Computed values

Ba$_{3}$ZrTi$_{2}$O$_{9}$ (space group Cmm2) / PBEsol / calculated VBM–CBM gap 2.11 eV
Cu$_{4}$ClI$_{3}$ (space group Cm), under 2 GPa pressure / GFN1-xTB (tight binding) / m$_{h}$* (harmonic average over directions) 1.044 mₑ
Ga$_{4}$Al$_{2}$P$_{3}$N$_{3}$ (space group Pm) / PBEsol / frequency of the lowest Γ-point optical mode (negative values denote imaginary frequencies) 59.83 1/cm
Rb$_{4}$PBr (space group P$\bar{6}$m2) / PET-MAD-S 1.6 (machine-learned potential) (remark: without LO-TO splitting) / highest Γ-point phonon frequency 153 1/cm